Calculated properties

According to HISS, a N3≡Ga• dangling bond near the SiO2/GaN polar-face interfaces (0.7 Å into the GaN from interface 1, the Ga face, (0001), of GaN against SiO2, total charge 0, reaction: among the atoms of Ga-H + HF, a step that breaks Ga-H and F-H and forms Ga-F, Ga-H and H-H) (remark: one path at one site in one model; an end point may not be fully relaxed; the path dips below its start; not checked against measurements) has an initial-state energy relative to the isolated neutral passivated site and gas-phase HF of -0.58 eV.
At the RPBE level, a Si₂Ge-back-bonded Ge dangling bond near the interface of SiO2 with strain-free Si0.5Ge0.5(001) (0.9 Å into the Si0.5Ge0.5 from interface 1, total charge 0, reaction: Ge-H + HF → Ge-F + H2) (remark: one path at one site in one model; not checked against measurements) shows an initial-state energy relative to the isolated neutral passivated site and gas-phase HF of 0.17 eV, a saddle-point energy measured from the neutral passivated site and a gas-phase HF molecule at infinite separation of 1.91 eV, a final-state energy E_FS measured from the neutral passivated site and gas-phase HF at infinite separation of 1.02 eV and a reaction energy ΔE_r with non-interacting reactants and non-interacting products of -0.21 eV.